Computed values

Q: What does r2SCAN give for Hᵢ in ordered Hf₀.₅Zr₀.₅O₂ (Pc, #7) (polar orthorhombic phase, Hf and Zr in alternate (001) planes, charge -1, atom: O with 2 Hf at 2.07 to 2.26 Å, 2 Zr at 2.13 to 2.49 Å and 2 O at 2.52 Å, 2.1 Å from the defect)?
A: The O Bader charge q (ground state) is -1.33 e and the change in O Bader charge relative to the perfect crystal is -0.01 e.

Task: estimate the r2SCAN result for Sn on Hf's site in HfSiO4 (I41/amd) (charge 0).
Answer: average net Bader charge of 4 oxygen atoms at a distance of 2.1 Å from the defect centre -1.47 e, average net Bader charge of 4 oxygen atoms at a distance of 2.3 Å from the defect centre -1.48 e, average net Bader charge of 2 silicon atoms at a distance of 3.0 Å from the defect centre 3.19 e, average net Bader charge of 4 silicon atoms at a distance of 3.6 Å from the defect centre 3.19 e and atoms-in-molecules (AIM) charge of one hafnium atom 3.6 Å from the defect's center 2.73 e

Task: estimate the r²SCAN on r²SCAN+rVV10 geometries result for an O atom (in C2H8GaHfO3; bonded to Ga and Hf; accepting an H bond from O) of the adsorbed product of the step Hf-O-H* + GaMe3 → Hf-O-GaMe2* + CH4 (earlier: HfCl4 binds at O-H and loses Cl as HCl, then H2O replaces the grafted group's Cl with OH, releasing HCl (three times)) on α-cristobalite SiO2(101) with 4.9 single silanols per nm² (coverage 0.61 per nm²) (remark: the product may have lower forms).
Answer: ground-state q_Bader(O) -1.28 e, O Bader charge (core-hole state, incl. hole charge) -0.76 e and Bader electrons gained by the adsorbate upon core-hole creation (overestimates the charge transfer) 0.18

Q: What does r²SCAN on r²SCAN+rVV10 geometries give for a surface O atom (bonded to 2 H and Zr; donating an H bond to O, donating an H bond to S; 0.6 Å above the adsorbate-free surface's top heavy atom) beside reacted H2S (split into SH (on Zr) and H (on O)) on hydroxylated (1̄11) face of monoclinic-phase ZrO₂ bearing 4.5 bridging OH groups per square nanometer (adsorbate coverage of 0.75 per nm²) (remark: other products may be lower)?
A: The ground-state q_Bader(O) is -1.34 e and the O Bader charge (core-hole state, incl. hole charge) is -0.90 e.

Task: estimate the r²SCAN on r²SCAN+rVV10 geometries result for an O atom (bonded to 2 C) of gaseous tetrahydrofuran (THF) (free molecule).
Answer: ground-state q_Bader(O) -1.10 e and O Bader charge (core-hole state, incl. hole charge) -0.62 e

Task: estimate the r2SCAN result for an O atom (bonded to 3 Al at 1.73 to 1.95 Å; 3.4 Å into the amorphous Al2O3 from the electrode's outer plane) in a stack of amorphous Al₂O₃ sandwiched between Mo(110) electrodes with 6.2 additional O atoms/nm² (remark: one small model of the interface; the stack has a lower, rebuilt form).
Answer: q_Bader(O) in the ground state -1.72 e and electron gain Δn at the core-hole site (bands within ~1 eV of EF) 0.00

Task: estimate the r²SCAN on r²SCAN+rVV10 geometries result for an O atom (in C2H3O2; bonded to C, and to 2 La of the surface; one of 2 alike) of reacted acetic acid (split into C2H3O2 (on La) and H (on O)) on bare hexagonal La2O3(0001) (coverage 0.83 per nm²) (remark: other products may be lower).
Answer: ground-state q_Bader(O) -1.29 e

Q: What does r2SCAN give for an added O atom (bonded to 4 Ti at 1.89 to 1.90 Å; 3.2 Å into the electrode from the electrode's outer plane) at interstitial O (3.2 Å into the electrode from the electrode's outer plane) in a stack of TiN(001)/a-HfO₂/TiN(001) stack (remark: one small model of the interface; the stack has a lower, rebuilt form)?
A: The q_Bader(O) in the ground state is -1.15 e.